First-principles data

formula; symmetry; theory; result
L21 Ni₂MnSb; -; r²SCAN+rVV10; "density 9.02 g/cm³; energy above competing phases 96 meV/atom; cohesive energy 4.23 eV/atom; states at Fermi level 0.51 per eV per atom"
CsReF5; C2/m; r2SCAN meta-GGA; formation energy -2.6 eV per atom
BaHg(CO3)2; P21/c; HSE06 hybrid DFT; calculated least direct gap 5.00 eV
KLi₂P; Pmmn; r2SCAN meta-GGA; volume 22 Å³ per atom